Simulation summary

crystal, case, functional, remark, result
low-density amorphous InGaZnO4 (5.24 g/cm³), "Ga atom (bonded to 4 O at 1.80 to 1.89 Å), defect-free, quenched sample 7", r2SCAN meta-GGA, such values missed their lab check; a learned potential made the glass, quadrupole coupling C_Q of ⁷¹Ga 23.8 MHz; field-gradient asymmetry η 0.59
amorphous indium gallium zinc oxide with an atomic ratio of In:Ga:Zn = 2:2:1, "Ga atom (bonded to 4 O at 1.84 to 1.87 Å) (the lower in coupling of 2 such), defect-free, quenched sample 5", r2SCAN meta-GGA, such values missed their lab check; a learned potential made the glass, quadrupole coupling C_Q of ⁷¹Ga -10.2 MHz; field-gradient asymmetry η 0.67
amorphous In-Ga-O with In:Ga = 1:1, "Ga atom (bonded to 4 O; 3.94 Å from the defect) at an O vacancy (charge 0; the missing O was bonded to 1 In and 2 Ga; nearest metals Ga at 1.5 Å, Ga at 1.6 Å, In at 2.3 Å, In at 3.5 Å and Ga at 3.6 Å)", LAK on r2SCAN geometries, "such values missed their lab check; a learned potential made the glass; includes a lasting rearrangement of the glass; the sign means little, as η is near 1", quadrupole coupling C_Q of ⁷¹Ga 6.8 MHz
amorphous indium gallium zinc oxide with an atomic ratio of In:Ga:Zn = 3:2:1, "Ga atom (bonded to 4 O at 1.80 to 1.91 Å), defect-free, quenched sample 2", r2SCAN with semicore states, such values missed their lab check; a learned potential made the glass, quadrupole coupling C_Q of ⁷¹Ga -23.1 MHz
amorphous indium gallium zinc oxide with an atomic ratio of In:Ga:Zn = 1:3:2, "Ga atom (bonded to 5 O; to 4 O without the defect; 2.45 Å from the defect) at interstitial H (charge -1; as a hydroxyl; nearest metals Zn at 2.3 Å, Ga at 2.4 Å, Ga at 2.4 Å, In at 2.8 Å and In at 3.2 Å)", HSE06 on r2SCAN geometries, "such values missed their lab check; a learned potential made the glass; metals trap two of the electrons, and in HSE06 such forms are almost never as stable as charge +1; includes a lasting rearrangement of the glass; the sign means little, as η is near 1", quadrupole coupling C_Q of ⁷¹Ga -16.1 MHz
amorphous Ga2O3, "Ga atom (bonded to 5 O; 2.81 Å from the defect) at interstitial H (charge -1; as H on metal; nearest metals Ga at 1.6 Å, Ga at 1.9 Å, Ga at 2.8 Å, Ga at 2.9 Å and Ga at 2.9 Å)", r2SCAN meta-GGA, such values missed their lab check; a learned potential made the glass; usually not the lowest form at this charge, quadrupole coupling C_Q of ⁷¹Ga 12.5 MHz; field-gradient asymmetry η 0.27
amorphous Ga-Zn oxide (Ga:Zn = 1:2), "Ga atom (bonded to 4 O; 3.02 Å from the defect) at interstitial H (charge -1; as a hydroxyl; nearest metals Zn at 2.4 Å, Ga at 2.4 Å, Zn at 2.4 Å, Zn at 2.7 Å and Zn at 2.7 Å)", HSE06 on r2SCAN geometries, "such values missed their lab check; a learned potential made the glass; metals trap two of the electrons, and in HSE06 such forms are almost never as stable as charge +1", quadrupole coupling C_Q of ⁷¹Ga -18.8 MHz
amorphous indium gallium zinc oxide with an atomic ratio of In:Ga:Zn = 3:1:1, "Ga atom (bonded to 5 O; to 4 O without the defect; 3.50 Å from the defect) at interstitial H (charge -1; as a hydroxyl; nearest metals In at 2.7 Å, In at 2.8 Å, In at 2.9 Å, In at 3.0 Å and Zn at 3.1 Å)", HSE06 on r2SCAN geometries, "such values missed their lab check; a learned potential made the glass; metals trap two of the electrons, and in HSE06 such forms are almost never as stable as charge +1; includes a lasting rearrangement of the glass", quadrupole coupling C_Q of ⁷¹Ga 21.4 MHz